First-principles data

With HSE06, we obtain for B$_\text{Si}$-Au$_\text{Si}$ in diamond cubic Si in No. 227 (charge 0, spin 1, about C1 symmetry, nucleus: Si with 4 Si at 2.35 to 2.39 Å, 3.6 Å from the atom with the most spin, mean of 2 alike) (remark: the ground state is unsure; the isotropic part lacks core polarization) a smallest-magnitude principal value of the ²⁹Si hyperfine tensor of -17.5 MHz, an intermediate-magnitude principal value of the ²⁹Si hyperfine tensor of -17.8 MHz and a largest-magnitude principal value of the ²⁹Si hyperfine tensor of -27.8 MHz.